Calculated properties

The (10-10) surface of Hf6PtTe2 in P-62m (13.2 Å film) was studied in rMS-RPBEl, where its calculated band gap equals 0.00 eV.